vacuum-separated HfO2 (011) slab containing 8 cation planes and constructed from the antipolar orthorhombic structure (space group Pbca), top and bottom surfaces each with 3 H2O added per 72 Å², Miller indices of the 10.0 × 5.2 × 5.0 Å cell / r²SCAN+rVV10 (remark: not checked against measurements) / percent change in the distance between cation planes 1 and 2 with respect to the bulk (counting inward from each surface and averaging the two): -4.2 % / percent change in the distance between cation planes 2 and 3 with respect to the bulk (counting inward from each surface and averaging the two): 2.2 % / percent change in the distance between cation planes 3 and 4 with respect to the bulk (counting inward from each surface and averaging the two): -0.8 % / percent change in the distance between cation planes 4 and 5 with respect to the bulk (counting inward from each surface and averaging the two): 0.7 %